[r2SCAN meta-GGA] HfTaTiVSi8 (space group #8) (remark: doubtful: it includes the strain energy of another functional's geometry): energy relative to the composition-weighted average of Hf2TiVSi8 and Ta2TiVSi8 in their Cm forms = 0.447 meV/atom